Simulation summary

monoclinic Br1 Cl11 Cs4 Rh2 Tl2 in Pm, intermediate pair | HSE06 | minimum Br–Br separation: 4.255 Å
monoclinic Br1 C9 Si10 in Cm, closely spaced impurity pair | r²SCAN | minimum Br–Br separation: 3.316 Å